DFT results

RPBE on rescaled r2SCAN geometries predicts that decohesion at a (110) layer of interstitial hydrogen atoms in Nb in Im3̄m, No. 229 (3.24 H atoms/nm² (1 per 4 primitive surface cells), charge-neutral supercell, cleaved between atomic layers 2.34 Å apart) has a change in relaxed ideal work of fracture per H atom (energy at the new surface minus that in the bulk, negative if embrittling) of -0.52 eV and a relative change in relaxed W_sep vs. the pure crystal of -6.8 %.